Calculated properties

At the PBE0@PBE level, tetragonal barium peroxide in I4/mmm, No. 139 (-0.8% isotropic strain within the (100) plane) shows a calculated electronic band gap of 4.62 eV.
At the DFT-LDA level, L10 AuCu in P4/mmm, No. 123 (-0.5% isotropic strain within the (001) plane) shows a calculated electronic band gap of 0.00 eV.
At the revPBE level, tetragonal Hf₃NbN₄ in P4/mmm, No. 123 shows a calculated electronic band gap of 0.00 eV.
According to DFT-LDA, HfMoTe4 in Pm (on the lattice of TiMoTe4) has a calculated electronic band gap of 0.00 eV.
At the DFT (PBEsol) level, orthorhombic SnPbGe₂ in Pmm2, No. 25 (+1.5% shear, axes [010] and [100]) shows a calculated electronic band gap of 0.00 eV.
According to DFT (PBE), tetragonal zinc silicate in I4̄2d, No. 122 has a calculated electronic band gap of 2.64 eV. When Zn2SiO4 (willemite, R-3) is measured, the band gap is 5.4 eV.
At the GLLB-SC level, trigonal Cd₃Be₃S₅Se in P3m1, No. 156 ([0001] axis strained uniaxially by -1%) shows a calculated electronic band gap of 3.17 eV.
At the revPBE level, hexagonal potassium bismuthide in P6₃/mmc, No. 194 (remark: doubtful: the gap is so narrow that the bands may be crossed or inverted) shows a calculated electronic band gap of 0.11 eV.
According to r2SCAN meta-GGA, trigonal InGa₅P₃As₃ in P3m1, No. 156 (at a pressure of 3 GPa) has a calculated electronic band gap of 1.30 eV.
According to SCAN, rhombohedral Cs₂ZnS₂O₆ in R3̄m, No. 166 has a calculated electronic band gap of 4.58 eV.
According to PBE0, orthorhombic hafnium oxide in Pnma, No. 62 has a calculated electronic band gap of 6.80 eV. When HfO2 (monoclinic, P21/c) is measured, the band gap is 5.7 eV.
At the HSEsol level, Mg4TiSnO8 in F-43m (on the lattice of Mg4SnSiO8) shows a calculated electronic band gap of 4.95 eV.
According to DFT-LDA, monoclinic ZrTi₃Si₄ in Pm, No. 6 (-0.75% isotropic strain within the (001) plane) has a calculated electronic band gap of 0.00 eV.
According to HSE06@PBE, zinc-blende AlAs in F-43m has a calculated electronic band gap of 2.10 eV. Experiment gives it a band gap of 2.16 eV (approximate).
At the SCC-DFTB (tight binding) level, simple cubic silicon (at a pressure of 10 GPa) shows a calculated electronic band gap of 0.00 eV. Measurements on Si (diamond structure, Fd-3m) at ambient pressure find a band gap of 1.12 eV.
At the PBE+D3 level, monoclinic Hg₃S₂Te in C2, No. 5 (+2.4% isotropic strain within the (100) plane) shows a calculated electronic band gap of 0.51 eV.
At the PBE0 level, InGa3Se2S2 in P3m1 (-0.75% biaxial strain in the (0001) plane) shows a calculated electronic band gap of 2.68 eV.
According to r2SCAN meta-GGA, Sc3InGaN5 in I4mm (-0.5% uniaxial strain along [001]) has a calculated electronic band gap of 0.85 eV.
According to GW (G₀W₀@PBE), tetragonal zirconia in P4₂/nmc, No. 137 (+2% biaxial strain parallel to (110), zero out-of-plane strain) has a calculated electronic band gap of 5.43 eV. Experiment gives unstrained ZrO2 (tetragonal, P42/nmc) a band gap of 5.8 eV.
At the vdW-DF-C09 level, monoclinic CoNi₃Si₈ in C2/m, No. 12 (+2% isotropic strain within the (100) plane) shows a calculated electronic band gap of 0.00 eV.
At the DFT-LDA level, hexagonal cobalt monosilicide in P6₃/mmc, No. 194 (NiAs-type starting geometry) shows a calculated electronic band gap of 0.00 eV.
According to RPBE+D3, hexagonal sodium peroxide in P6̄2m, No. 189 (-1.6% isotropic strain within the (112̄0) plane) has a calculated electronic band gap of 2.03 eV.
According to PBE0@PBE, orthorhombic W₃MoSe₈ in Pmm2, No. 25 has a calculated electronic band gap of 2.02 eV.
At the HSE06@PBE level, orthorhombic Pb₂ZrHfO₆ in Pmm2, No. 25 (+2% biaxial strain parallel to (001), zero out-of-plane strain) shows a calculated electronic band gap of 3.19 eV.